Simulation summary

cubic Sc$_{2}$O$_{3}$, In–vacancy pair moving on the Sc sublattice, path: the lowest for long-range travel, charge -3 by r2SCAN (remark: not checked against measurements) → migration barrier 2.43 eV
bixbyite In$_{2}$O$_{3}$, $\mathrm{V_{In}}$-$\mathrm{Mo_{In}}$, on the In site with 6 O neighbours at a mean 2.19 Å and the In site with 6 O neighbours at a mean 2.19 Å, net spin 0 μB at charge +2 and 1 μB at charge +1, in a metastable form at charge +1 by r2SCAN (remark: one charge is never the lowest (negative U); the host also self-traps holes; such energies were too low in their lab check) → vertical emission energy if radiative (hole capture at charge +1) 0.65 eV
NiSi$_{2}$ (space group Fm$\bar{3}$m), vacancy-mediated Ag diffusion, on Si's site, paired with a vacancy of Si by r2SCAN → Bader charge of Ag (in the lowest state) -0.16 e, magnetic moment of Ag (in the lowest state) 0 μB, relaxation volume (in the lowest state) -6.7 Å³, shortest Ag-Ni distance (in the lowest state) 2.52 Å, shortest Ag-Si distance (in the lowest state) 2.65 Å
an antiparallel bilayer of GaSe-type AlSe on ZrS2 in AbC AccA stacking, sites lettered from the bottom, anions in capitals, strained to a common lattice by r2SCAN+rVV10 (remark: not checked against measurements) → valence band maximum relative to the vacuum above (at 0.28 of the way from Γ to K) -6.051 eV, share of the valence band maximum on layer 1 from the bottom 9 %, share of the valence band maximum on layer 2 from the bottom 91 %, conduction band minimum relative to the vacuum above (at M) -5.178 eV, share of the conduction band minimum on layer 1 from the bottom 99 %, share of the conduction band minimum on layer 2 from the bottom 1 %
4H-SiC, $\mathrm{P_{Si}}$-$\mathrm{Cl_{C}}$, 4H polytype, charge -1, spin 1/2, on the hexagonal site of C and the quasi-cubic site of Si, about C1 symmetry, nucleus: C with 4 Si at 1.83 to 1.89 Å, 1.83 Å from the atom with the most spin by r2SCAN on HSE06 geometries → net spin on the atom (in its Voronoi cell) 0.032 electrons
the reaction SiH3Cl* → SiH2Cl* + H* on Si-terminated MnP-type RhSi(011) (axes b < a < c) precovered with 4.4 CH2CHCH2 per nm², 1.58 nm² cell by harmonic transition-state theory on optB88-vdW//rev-vdW-DF2 (remark: the same calculation in rev-vdW-DF2 missed its lab check on clean surfaces' barriers; an adsorbed state may be short-lived; the layer rearranges into a higher form than its reference, and a lower one may exist; DFT didn't follow the whole path) → log10 of the forward rate constant in s⁻¹ (200 °C) 2.5, log10 of the forward rate constant in s⁻¹ (300 °C) 4.0, log10 of the forward rate constant in s⁻¹ (400 °C) 5.1
HfZrO$_{4}$ (space group Pc), $\mathrm{La_{Hf}}$-$\mathrm{Al_{Hf}}$, polar orthorhombic phase, Hf and Zr in alternate (001) planes, charge -1, spin 1/2, about C1 symmetry, nucleus: O with 2 Hf at 2.05 to 2.13 Å and 1 Zr at 2.17 Å, 4.86 Å from the atom with the most spin by HSE06 (remark: this charge is never the stable one) → net p spin on the atom (in its PAW sphere) 0.016 electrons
clean Co(0001) surface, band of the bend of CH bonded to two C and two Co (the lower in wavenumber of 2 such; one mode per cell) at the reacting site after the step aniline → NHPh* + H* (aniline dissociates at a bond to H), 0.8 nm² cell by rev-vdW-DF2 (remark: not checked against measurements; the product may have lower forms) → infrared intensity (per cell, field normal to the surface) 0.1 km/mol
reaction IrO(EtCp)* → Ir(EtCp)* + O* on Ir(100) by harmonic transition-state theory on RPBE//rev-vdW-DF2 (remark: an adsorbate's ring lies on the surface, and has nearly left its metal) → log10 of the forward rate constant in s⁻¹ (200 °C) 4.3, log10 of the forward rate constant in s⁻¹ (300 °C) 5.8, log10 of the forward rate constant in s⁻¹ (400 °C) 6.8
S vacancy with 2 F atoms added near the interface between amorphous HfO$_{2}$ and monolayer WS$_{2}$, 1.5 Å into the monolayer WS2 from interface 1 by HSE06+D3(BJ) (remark: one site in one model; a metastable level; includes a wider rearrangement of the stack; involves a charge at which the stack's own anions bond to each other; this method missed its lab check) → transition level above valence band of monolayer WS2 (+2/+1) 0.69 eV
perovskite SrHfO$_{3}$ supercell of 8 formula units with 2 Hf replaced by In and 1 O removed, lowest arrangement found, stress-free, space group Pm, pseudocubic axes a ≤ b ≤ c by PBEsol (remark: the same calculation in r2SCAN+rVV10 missed its lab check) → soft-mode frequency along a 191 cm-1, soft-mode frequency along b 216 cm-1, soft-mode frequency along c 216 cm-1, soft-mode share of the ionic permittivity along a 0.36, soft-mode share of the ionic permittivity along b 0.13, soft-mode share of the ionic permittivity along c 0.12
breaking of the Ge-Si bond in a cluster model of SiGe, Ge(SiH$_{3}$)(OH)F-SiH$_{3}$, on reaction with HF$_{2}$⁻ in the aqueous phase, 3 further explicit waters, etchant at 1 mol/L, an alternative to the lowest path found, associative path by LC-ωPBE-D3(BJ)/SMD//B3LYP-D4 (remark: this method missed its lab check; rough, as a constrained structure stands in for a saddle; ωB97M-V's barriers for Ge and SiGe are far above those from measured etch rates) → Gibbs energy barrier at 25 °C (largest rise from the reactants or any minimum reached first) 153.5 kJ/mol